Computed values

Ti2Ru3Ir3Al4 intermetallic in Imm2, No. 44, neutral ruthenium vacancy (V_Ru) (site 2 of 3), 24-atom host supercell / PBEsol / density of states within about 0.4 eV of the Fermi level 0.256 states/eV per atom
Sr2IrZn intermetallic in R3m, No. 160 / r2SCAN / density of states within about 0.4 eV of the Fermi level 0.561 states/eV per atom